First-principles data

Q: What does GGA-PBEsol give for Ti4RuPd (P4/mmm)?
A: The formation energy is -0.49 eV per atom.

Q: What does r²SCAN give for V2MnRu3 (P4/mmm) (remark: not the ground state)?
A: The formation energy is -0.34 eV per atom.

Q: What does r2SCAN+SOC give for LaPtGa3 (I4mm) (remark: doubtful: it includes the strain energy of another functional's geometry)?
A: The formation energy is -0.91 eV per atom.

Task: estimate the PET-OMat-S (machine-learned potential) result for Mg8Au2Cu4AlGa (P2/m).
Answer: formation energy -0.22 eV per atom

Task: estimate the HSE result for BaPb4TeS4 (Imm2).
Answer: formation energy -0.85 eV per atom

Task: estimate the r²SCAN result for Fr2NaTlCl6 (Fm-3m).
Answer: formation energy -1.74 eV per atom

Q: What does BLYP give for Sr4IrO6 (R-3c) (remark: doubtful: it includes the strain energy of another functional's geometry)?
A: The formation energy is -2.40 eV per atom.

Q: What does r2SCAN+D3(BJ)-ATM give for triniobium octabromide (Nb3Br8) (P-3m1)?
A: The formation energy is -1.30 eV per atom.